Calculated properties

formula; space group; case; functional; remark; magnetic moment per atom [μB/atom]; experimental value
Ti5NbFe6; Immm; -; v2-sregTM; -; 0.02; -
CuMnGaS3; P1; spins parallel; TPSSh; -; 0.83; -
wolframite-type WNiO4; -; -; WC; -; 0.33; -
Sn3CoNi12 intermetallic; #123; -; optPBE-vdW; -; 0.28; -
Mn3NiAl4 intermetallic; #12; -; r2SCAN; -; 1.16; -
VPtAl intermetallic; #194; ferromagnetic; optPBE-vdW; doubtful; 0.14; -
SrCaIr2O6 (strontium calcium iridium oxide); #12; -; HSE06; -; 0.20; -
FeCo8 intermetallic; #139; +2% uniaxial deformation along [100]; LDA; -; 1.64; -
PtNO2F6; #65; 6 GPa; TM; -; 0.10; -
stannite-type CuMn2InSe4; I-42m; -; r2SCAN+rVV10; -; 0.00; -
VSn2Pt2S10; P-3m1; -; r2SCAN+D3(BJ); -; 0.07; -
LaCo12B6 (lanthanum cobalt boride); #166; -; HSE06; -; 0.99; saturation moment per atom = 0.285 μB (4 K, at 2 T)
Ni8N (nickel nitride); #225; ferromagnetic; vdW-DF-cx; -; 0.26; -
Al2Ir2FeMnNb2; #115; +1.5% (001) biaxial strain, out-of-plane dimension fixed; PBEsol+SOC; -; 0.12; -
UPd2Pb2; I4/mmm; -; PBEsol+SOC; -; 0.00; -
VPd5Te; P4/mmm; +1.5% uniaxial strain along [001]; r2SCAN; -; 0.00; -